{"formula": "(10-10) trigonal In2Sn7 surface", "sg": "P-31m", "case": "19.7 Å film", "xc": "LDA", "work function [eV]": 4.06}
{"formula": "(0 1 0) monoclinic Ba2MgAl2As4 surface", "sg": "C2/m", "case": "6.1 Å film", "xc": "SCAN+rVV10", "remark": "doubtful: the cell's symmetry or starting geometry may have kept it from a lower structure", "calculated electronic band gap [eV]": 0.00}
{"formula": "rhombohedral Al4C3", "case": "point defect Ge_C (5-fold site), 1 in 27", "xc": "r²SCAN", "cell length a [angstrom]": 3.364, "c lattice constant [angstrom]": 25.25, "average bond length at the dopant site (5 nearest neighbors) [angstrom]": 2.273, "ΔV_atom/V_atom [%]": 2.865}
{"formula": "BeH2", "sg": "I-42d", "case": "(110) surface, 11.1 Å film", "xc": "GGA-PBEsol", "ionization energy [eV]": 7.39}
{"formula": "Ta2NbGe2", "sg": "P4/mbm", "case": "(100) surface, 3.4 Å film", "xc": "vdW-DF2", "γ_surf [J/m2]": 1.66}
{"formula": "orthorhombic CrSn2", "sg": "Fddd", "xc": "r²SCAN", "remark": "not the ground state", "net spin moment [μB/atom]": 1.25}
{"formula": "tetragonal BSi2P", "sg": "I-42d", "case": "point defect Sb_P, 1 in 16", "xc": "LDA", "remark": "doubtful: it includes the strain energy of another functional's geometry", "substitution energy [eV]": 1.92}
{"formula": "hexagonal Ti4AuC2As", "sg": "P-6m2", "xc": "GGA-PBEsol", "compression modulus [GPa]": 177}